non-crystalline SiO₂ with 4.1 surface OH groups per square nanometer, (2,4-dimethylpentadienyl)(ethylcyclopentadienyl)ruthenium adsorbed on a full inhibitor layer of (dimethylamino)trimethylsilane (bound by SiMe3(NMe2) + H* → SiC3H9* + C2H7N; 2.8 per nm²), less one molecule per cell,, 1.45 nm² cell / transition-state theory on r²SCAN+rVV10 (remark: not checked against measurements; one patch of a glass that a learned potential made; the slab has a lower form; with estimated vibrations) / Arrhenius activation energy of molecular desorption (250 °C): 0.66 eV / log10 of the prefactor of molecular desorption in s⁻¹ (250 °C): 18.9 / log10 of the rate constant of molecular desorption in s⁻¹ (150 °C): 11.0 / log10 of the rate constant of molecular desorption in s⁻¹ (250 °C): 12.5